Calculated properties

With r2SCAN+U, we obtain for GaCoNiO4 in #91 a rms displacement along one axis at 0 K (Ni) of 0.037 Å, a rms displacement along one axis at 0 K (Co) of 0.032 Å, a rms displacement along one axis at 0 K (Ga) of 0.035 Å and a rms displacement along one axis at 0 K (O) of 0.049 Å. With DFT-r2SCAN, we obtain for La2PN in #13 a rms displacement along one axis at 0 K (La) of 0.036 Å, a rms displacement along one axis at 0 K (P) of 0.052 Å and a rms displacement along one axis at 0 K (N) of 0.065 Å. Calculations on C15b Ni4MgCa with DFT-r2SCAN yield a rms displacement along one axis at 0 K (Ca) of 0.047 Å, a rms displacement along one axis at 0 K (Mg) of 0.059 Å and a rms displacement along one axis at 0 K (Ni) of 0.043 Å. With r2SCAN+rVV10, we obtain for Ga2TeS4 in #87 a rms displacement along one axis at 0 K (Ga) of 0.045 Å, a rms displacement along one axis at 0 K (Te) of 0.041 Å and a rms displacement along one axis at 0 K (S) of 0.052 Å.